Simulation summary

BiPd4BaP2 [P4/mmm] by DFT-PBEsol => N(E) within ~0.4 eV of E_F 0.647 states/eV per atom
La4Mg3 [Cmmm], neutral Mg monovacancy (V_Mg) (site 2 of 2), calculated in a cell of 28 atoms by HSE12s => N(E) within ~0.4 eV of E_F 1.211 states/eV per atom
LaBiO2IBr [Imm2] by r2SCAN+D3(BJ) => electron band mass 0.29 m_e
Al10NiMo [R-3] by DFT-r2SCAN => N(E) within ~0.4 eV of E_F 0.474 states/eV per atom
K2CuO2, (110) film, about 11 Å thick (on the ordered crystal's own axes), with Ni for the outermost Cu by DFT-r2SCAN => CBM depth below vacuum 3.67 eV
Zr3Hf3CN5 [P3m1], neutral Hf monovacancy (V_Hf) (site 1 of 3), 36-atom cell, chemical potentials of the pure elements by DFT (LDA) (remark: doubtful: it includes the strain energy of another functional's geometry) => E_form 4.32 eV
(1 0 1)-oriented AlRu3Ta2 surface [P4/mmm], 8.8 Å thin film by DFT-r2SCAN => surface energy per unit area 3.07 J/m^2
Ti6In2N [P4/mmm], Pb substituting for In, 1 in 8 by r2SCAN+SOC => N(E) within ~0.4 eV of E_F 1.097 states/eV per atom
Al4CaSrPo8 [P422] by TASK => hole effective mass (harmonic mean over directions) 0.259 m_e
Ir5InGa4 [P4/mmm], (101) surface, 11.8 Å film by DFT-r2SCAN => surface energy per unit area 2.09 J/m^2
Zn3Pt3Sc2Zr [Amm2] by r2SCAN+D3(BJ)-ATM => N(E) within ~0.4 eV of E_F 0.657 states/eV per atom, formation energy referenced to the P-62m phases of ScPtZn and ZrPtZn 4.523 meV per atom
Ti4MgCa3O12 [Pm] by rigid-ion Morse (force field) => G_VRH 100.4 GPa, E_VRH 254.4 GPa, highest zone-center phonon frequency of the computed cell 856.7 cm⁻¹, Poisson's ratio (Voigt–Reuss–Hill average) 0.267, polycrystalline P-wave velocity 8.901 km/s, transverse sound velocity v_t of the polycrystalline aggregate 5.019 km/s